We ran DFT (r2SCAN) on Y₃Ga₂Al₇ in #65 and found that its C11 is 156 GPa, its C12 is 50.3 GPa, its C13 is 43.5 GPa, its C22 is 136 GPa, its C23 is 57.4 GPa and its C33 is 127 GPa. When CaAgZn in C2/m is calculated with DFT (r2SCAN), the C46 is 6.5 GPa. When Mg₂GaTaN₄ in #31 is calculated with DFT (r2SCAN), the C44 is 75.5 GPa, the C55 is 76.1 GPa and the C66 is 60.3 GPa. We ran r2SCAN+rVV10 on AgBiP₂S₆ in #2 and found that its C45 is 0.4 GPa, its C46 is -2.2 GPa and its C56 is 7.5 GPa. When Nb₄MoS₁₀ in #160 is calculated with r2SCAN+rVV10, the C11 is 190 GPa, the C12 is 71.1 GPa, the C13 is 9.9 GPa, the C33 is 48.3 GPa, the C44 is 11.8 GPa and the C14 is -2.6 GPa. We ran DFT (r2SCAN) on CuF₃ in #204 and found that its C11 is 181 GPa, its C12 is 3.0 GPa and its C44 is 28.0 GPa. We ran DFT (r2SCAN) on La₈Ni₂C in #12 and found that its C44 is 12.1 GPa, its C55 is 17.3 GPa, its C66 is 12.4 GPa, its C15 is -8.0 GPa, its C25 is -4.9 GPa and its C35 is -1.0 GPa. When Ti₃Nb₂C₄ in #12 is calculated with DFT (r2SCAN), the C46 is 3.9 GPa.